First-principles data

## Al5As3Sb2 (Cm, #8), arsenic-site silicon (site 1 of 2), 1/15 substitution
MACE-MPA-0+D3(BJ) (machine-learned potential) results
ΔE_sub: 1.5 eV